hydroxylated bixbyite In2O3(111) substrate with 3.4 × 10¹⁴ bridging OH groups/cm², surface In atom (bonded to 5 O; 1.5 Å below the adsorbate-free surface's top heavy atom) beside the adsorbed product of the step O-H* + Hf(NMe2)4 → O-Hf(NMe2)3* + HNMe2, coverage 0.56 per nm² | PBEsol ΔSCF on r²SCAN+rVV10 geometries (remark: its lab check passed, but had no case like this; the product may have lower forms; less sure, as electrons probably drifted into a level that the hole pulls down) | ΔE_B(In 3d5/2) relative to the substrate line 0.48 eV
α-cristobalite SiO2(101) with 2.4 OSiMe3 and 2.4 OH per nm², In atom (bonded to 3 C, and to O of the surface) of intact adsorbed InMe3, coverage 0.61 per nm² | PBEsol ΔSCF on r²SCAN+rVV10 geometries (remark: not checked against measurements; one of several forms of this termination) | In 3d5/2 binding energy shift relative to In bonded to 3 C in gas-phase trimethylindium -1.86 eV
bare RuAl(110) surface, In atom (in ClIn; bonded to Cl, and to 2 Ru of the surface) of reacted InCl3 (split into ClIn (on Ru) and 2 × Cl (on Al and Ru)), coverage 1.00 per nm² | PBEsol ΔSCF on r²SCAN+rVV10 geometries (remark: not checked against measurements; other products may be lower) | indium 3d5/2 core-electron binding energy shift (ΔCEBE) from In bonded to 3 Cl in gaseous InCl3, after addition of the work function of the surface without adsorbate -4.51 eV
hydroxylated (0001) surface of α-Al2O3 with a bridging OH density of 15.3 nm⁻², In atom (in C2H6In; bonded to 2 C, and to 2 O of the surface) of the adsorbed product of the step O-H* + InMe3 → O-InMe2* + CH4, coverage 0.73 per nm² | HSE06 ΔSCF on r²SCAN+rVV10 geometries (remark: not checked against measurements; the product may have lower forms) | In 3d5/2 binding energy shift relative to In bonded to 3 C in gas-phase trimethylindium -1.68 eV
bare amorphous InGaZnO4, surface In atom (bonded to 3 O; 1.3 Å below the adsorbate-free surface's top heavy atom) beside reacted Si2H6 (split into H3OSi (with O from the slab, with no bond to the surface) and SiH3 (on O)), coverage 0.86 per nm² | r²SCAN ΔSCF on r²SCAN+rVV10 geometries (remark: its lab check passed, but had no case like this; one small patch, and a learned potential made the glass; other products may be lower) | ΔE_B(In 3d5/2) relative to the substrate line -0.28 eV | In 3d5/2 CLS in the initial-state approximation, relative to the substrate peak 0.05 eV | final-state component of the In 3d5/2 CLS (referenced to the substrate line) -0.33 eV
bare InP(110) surface, surface In atom (bonded to 3 P, and to Cl of the adsorbate; 0.3 Å below the adsorbate-free surface's top heavy atom) beside reacted HCl (split into Cl (on In) and H (on P)), coverage 0.68 per nm² | HSE06 ΔSCF on r²SCAN+rVV10 geometries (remark: its lab check passed, but had no case like this; other products may be lower) | ΔE_B(In 3d5/2) relative to the substrate line -0.33 eV
Mo(110) with half a monolayer of O adsorbed at three-fold hollows in a (2×1) pattern, In atom (bonded to 3 C, and to O of the surface) of intact adsorbed InMe3, coverage 0.89 per nm² | r²SCAN ΔSCF on r²SCAN+rVV10 geometries (remark: not checked against measurements; at best metastable, as a reacted form is lower) | core-level In 3d5/2 binding-energy shift (relative to In bonded to 3 C in gaseous InMe3, after adding the adsorbate-free surface's work function) -1.82 eV | initial-state part of the In 3d5/2 shift (relative to In bonded to 3 C in gaseous InMe3, after adding the adsorbate-free surface's work function) 0.08 eV | final-state (screening) part of the In 3d5/2 shift (relative to In bonded to 3 C in gaseous InMe3, after adding the adsorbate-free surface's work function) -1.90 eV